| crystal | space group | theory | calculated smallest direct gap [eV] | calculated band gap with SOC [eV] |
|---|---|---|---|---|
| Cd2 Hg1 Mg1 S4 | I-42m | HSE06 | 2.21 | 2.20 |